Computed values

The reaction NH3(g) → NH2* + H* (dissociative adsorption; NH2 goes to the In atom and H to the As atom) at two bonded surface atoms (bare In and bare As) on clean InAs(110) (1.57 nm² cell) was studied in r2SCAN+rVV10, where its transition-state interatomic distance of the N–In bond made in the reaction equals 2.10 Å, its transition-state interatomic distance of the H–As bond made in the reaction equals 1.65 Å, its TS bond length of the N–H bond that is cleaved equals 1.65 Å and its lower bound on the imaginary frequency of the transition state equals 557 cm^-1.